Calculated properties

Cs2BaTa6O3Br15 [P-31c] / r²SCAN+rVV10 / crystal density 6.20 g cm⁻³
SrPd3AgIn [P-6m2] / r2SCAN / crystal density 8.52 g cm⁻³